Calculated properties

## a Si vacancy near the interface of nitrided SiO2 on the polar faces of 4H-SiC, 3.8 Å into the 4H-SiC from interface 2, the C face, (000-1), of 4H-SiC against nitrided SiO2, at a site bonded to 4 C
TASK results
remark: one site in one model; a metastable level in HSE06; the defect moves or rebonds away from this site; the same calculation in HSE06 missed its lab check
ε(0/-1) − E_VBM, 4H-SiC: 0.87 eV

## extra Cl atom at the dangling bond of a C atom bound to three Si atoms in the vicinity of the Al2O3/4H-SiC(0001) interface, 1.1 Å inside 4H-SiC from interface 2, Al2O3/4H-SiC on the (000-1) C face
r2SCAN results
remark: one site in one model; one charge is only metastable; a lower structure may be missing; the passivant also bonds to other atoms; the passivant doesn't stay bonded at the defect; the defect moves or rebonds away from this site; its depth differs with its charge; the same calculation in HSE06 missed its lab check
ε(0/-1) − E_VBM, 4H-SiC: -0.01 eV